Computed values

When a B atom (bonded to 3 Cl, and to O of the surface) of intact adsorbed BCl3 on (101) face of alpha-cristobalite SiO₂ with 2.4 O-bound trimethylsilyl groups and 2.4 OH groups per square nanometre (surface coverage 0.61 nm⁻²) is calculated with r2SCAN on r2SCAN+rVV10 geometries (remark: one of several forms of this termination; at best metastable, as a reacted form is lower), the initial-state Bader charge of B (no core hole) is 2.11 e, the QTAIM charge of B in the presence of the core hole, including the hole's charge is 0.82 e and the increase in the adsorbate's Bader electron population with the core hole (an overestimate of the charge transfer) is 0.37.